With r²SCAN, we obtain for interstitial H at the coincidence interface of Si-terminated CoSi2(111) with bcc Ta(110) (Γ = 1/1.22 atoms/nm², 5:8 interface supercell, twisted by 24.7°, Ta lattice strained 0.5% and -1.5%) (remark: this method missed its lab check; an idealized interface, with no sites tried inside the Ta; the conductor would break within itself first) a solute-induced change in the work of separation per solute atom in the Rice-Wang model, solute on the Ta side after fracture (negative = embrittling) of -0.75 eV and a change in work of separation per area for cleavage that leaves the solute on tantalum of -0.10 J m-2. Calculations on an O vacancy holding one H in amorphous In-Zn oxide (In:Zn = 1:2) (charge -1, with H bonded to Zn at 1.66 Å, In at 2.06 Å, and 2.65 Å from the nearest O) with r²SCAN (remark: a learned potential made the glass; this method's wavenumbers just missed their lab check) yield a maximum harmonic vibrational wavenumber of H of 1462 cm^-1 and a net Bader charge of H of -0.50 e. Calculations on the etch step (*Si)SiH2F + H2O(g) → *SiH + SiH2F(OH)(g) (H2O breaking the last Si-Si back bond) on H-terminated Si(111) (one H per surface Si atom) (1.15 nm² supercell) with transition-state theory on RPBE//r2SCAN+rVV10 (remark: r2SCAN+rVV10 missed its lab check on barriers) yield a log10 reaction rate (s⁻¹ per free site, from gas, 1 Torr, 25 °C) of -19.2, a log10 reaction rate (s⁻¹ per free site, from gas, 1 Torr, 250 °C) of -10.1 and a log10 reaction rate (s⁻¹ per free site, from gas, 1 Torr, 600 °C) of -5.1. With ωB97X-D3(BJ), we obtain for gaseous C6H5F⁺ (doublet, cation of: fluorobenzene) a Hirshfeld charge on F of 0.05 e, a q$_{Hirshfeld}$ of the C atom not bonded to H of 0.20 e, a Hirshfeld q$_{min}$(CH) of 0.13 e, a maximum Hirshfeld partial charge among the CH groups of 0.22 e, an integrated spin density on the F atom (Hirshfeld partitioning) of 0.10 and a spin population from Hirshfeld analysis on the carbon atom carrying no hydrogen of 0.27. With r2SCAN with HSE06 band edges, we obtain for $\mathrm{N_{i}}$ in rhombohedral yttrium oxide fluoride [R$\bar{3}$m, rhombohedral] (Δμ$_{i}$ = 0 for all elements, relative to the elemental phases) (remark: a lower state may be missing; not checked against measurements) a formation energy with the Fermi level at midgap of 4.24 eV and a stable charge state q at midgap E$_{F}$ of -1 e. With LDA on r2SCAN geometries, we obtain for the coherent twin boundary on (111) in Au [Fm-3m] (under 2% tensile biaxial strain in the plane) (remark: not checked against measurements) a fault energy per unit area of 39.8 mJ/m². Calculations on wurtzite ZnO ((0001) film at +1% biaxial strain, uniform polarization reversal through the layered hexagonal structure) with GGA-PBEsol (remark: not checked against measurements) yield a ferroelectric switching barrier of 198.6 meV per formula unit. Calculations on the second transition state (TS2) on the pathway in which HF$_{2}$⁻ attacks ZrF$_{3}$-OZr(OH)$_{3}$ (a cluster representing ZrO$_{2}$) in water and breaks its Zr–O bond (3 further explicit waters, etchant at 1 mol/L, a path on which the metal first binds the new group; at this point: Zr-F forms and H transfer) with B3LYP-D4/C-PCM yield a Zr(central)–O(leaving) bond length of 1.966 Å, an unsigned wavenumber of the imaginary mode of 57 cm^-1, a length of the forming Zr–F bond of 3.236 Å and an attack angle relative to the bond to the leaving group of 68 °. With scalar-relativistic MP2, we obtain for an isolated Cu⁰–Ir⁰ atom pair (energies in the center-of-mass system, collision at zero impact parameter, lowest state found) (remark: not checked against measurements; lacks spin-orbit coupling, which matters here) a minimum approach distance at an energy of 1 eV of 1.804 Å, a minimum approach distance at an energy of 3 eV of 1.711 Å, a minimum approach distance at an energy of 10 eV of 1.535 Å, a minimum approach distance at an energy of 30 eV of 1.331 Å and a minimum approach distance at an energy of 100 eV of 1.090 Å. Calculations on LaPt [Cmcm] ((110) top surface, current along [001], single crystal with fully diffuse surfaces) with r2SCAN + a Boltzmann size-effect model (remark: not checked against measurements; its bulk resistivity comes from a calculation that missed its lab check) yield an electrical resistivity at T = 295 K for a square cross-section interconnect line with 5 nm width of 28.7 μΩ cm, an electrical resistivity at T = 295 K for a square cross-section interconnect line with 10 nm width of 21.3 μΩ cm and an electrical resistivity at T = 295 K for a square cross-section interconnect line with 20 nm width of 17.6 μΩ cm. Calculations on Sb_6 on single-layer WSe$_{2}$ (adsorbed without reacting with the surface) with GGA-PBEsol (remark: the same calculation in r2SCAN+rVV10 missed its lab check; the flat form isn't level) yield an energy of the heaped or upright form less the flat-lying form of -1.87 eV. With RPBE on rev-vdW-DF2 geometries, we obtain for one iridium atom on an unsupported 1H-phase NbS$_{2}$ monolayer with one sulfur vacancy on the upper side (remark: not checked against measurements; from below, a trap on the path costs more to leave) a ΔE‡ for downward passage through the sheet, relative to the landing site on the upper face of 1.74 eV and an energy barrier for penetration through the sheet from below, measured from the landing site of 0.94 eV.